Calculated properties

Within PBEsol (partly with r²SCAN force constants) + T-matrix and Boltzmann transport, a hydrogen interstitial defect in 4H-SiC (4H polytype, charge -1, no free-carrier scattering, 1e20 defects/cm³) (remark: the same calculation in r2SCAN missed its lab check on dopants that give free carriers; the defect's scattering is probably a little low) is found to have a κ_lat perpendicular to c at 300 K of 285 W/(m·K) and a lattice thermal conductivity along the c axis at 300 K of 251 W/(m·K).

A substitutional gold dopant in cubic C [No. 227] (charge -1, 2 unpaired electrons, no free-carrier scattering) was studied in PBEsol (partly with r²SCAN force constants) + T-matrix and Boltzmann transport (remark: the same calculation in r2SCAN missed its lab check on dopants that give free carriers; leaves out scattering by the defect's spin or reorientation; rough, as its spin state depends on the k-points), where its phonon thermal conductivity at 300 K and a defect density of 1 × 10¹⁷ cm⁻³ equals 2200 W/(m·K), its κ_L at 300 K with 1 × 10¹⁸ defects/cm³ equals 1920 W/(m·K), its lattice thermal conductivity (LTC) with 1 × 10^19 defects/cm^3 at T = 300 K equals 1110 W/(m·K), its phononic thermal conductivity at 300 K with 1 × 10²⁰ defects per cubic centimeter equals 276 W/(m·K) and its lattice thermal conductivity at 300 K for a defect concentration of 1 × 10²¹ cm⁻³ equals 44.0 W/(m·K).

An arsenic substitutional on nitrogen in wurtzite AlN (charge +1, 1 unpaired electron, no free-carrier scattering, averaged over directions) was studied in r²SCAN + T-matrix and Boltzmann transport (remark: this method missed its lab check on dopants that give free carriers; the defect's scattering is probably a little low; leaves out scattering by the defect's spin or reorientation; rough, as it's largely extrapolated to long waves), where its lattice thermal conductivity at 300 K for a defect concentration of 1 × 10²¹ cm⁻³ equals 30.2 W/(m·K).

Within r²SCAN + T-matrix and Boltzmann transport, a carbon substitutional on oxygen in sapphire (Al2O3) (charge -2, no free-carrier scattering, averaged over directions) (remark: this method missed its lab check on dopants that give free carriers; the defect's scattering is probably a little low; the change in the bonds probably reaches beyond the atoms calculated) is found to have a phonon thermal conductivity at 300 K and a defect density of 1 × 10¹⁷ cm⁻³ of 39.5 W/(m·K), a κ_L at 300 K with 1 × 10¹⁸ defects/cm³ of 39.4 W/(m·K), a lattice thermal conductivity (LTC) with 1 × 10^19 defects/cm^3 at T = 300 K of 38.8 W/(m·K), a phononic thermal conductivity at 300 K with 1 × 10²⁰ defects per cubic centimeter of 34.0 W/(m·K) and a lattice thermal conductivity at 300 K for a defect concentration of 1 × 10²¹ cm⁻³ of 21.5 W/(m·K).

Within PBEsol (partly with r²SCAN force constants) + T-matrix and Boltzmann transport, a copper interstitial defect in beta-Ga2O3 (charge +1, no free-carrier scattering, 1e20 defects/cm³, averaged over directions) (remark: the same calculation in r2SCAN missed its lab check on dopants that give free carriers; the defect's scattering is probably a little low) is found to have a κ_L (300 K, boundary MFP 20 nm) of 5.11 W/(m·K), a κ_L (300 K, boundary MFP 100 nm) of 7.91 W/(m·K) and a κ_L (300 K, boundary MFP 1000 nm) of 11.7 W/(m·K).

Within PBEsol (partly with r²SCAN force constants) + T-matrix and Boltzmann transport, an aluminum substitutional on hafnium in monoclinic HfO2 (charge +1, no free-carrier scattering, 1e20 defects/cm³, axes a < b < c) (remark: the same calculation in r2SCAN missed its lab check on dopants that give free carriers; the defect's scattering is probably a little low; the host's anharmonic force constants fit less well than usual; rough, as a distortion around the defect is nearly unstable) is found to have a lattice thermal conductivity along the a axis at 300 K of 9.08 W/(m·K), a κ_L along b at 300 K of 10.3 W/(m·K) and a phonon thermal conductivity normal to the (001) plane at 300 K of 8.11 W/(m·K).

Within r²SCAN + T-matrix and Boltzmann transport, P on In's site in bixbyite In2O3 [Ia-3] (C2-symmetric In site, charge +2, no free-carrier scattering, 1e20 defects/cm³) (remark: this method missed its lab check on dopants that give free carriers) is found to have a κ_L (300 K, defect mass perturbation only) of 12.9 W/(m·K).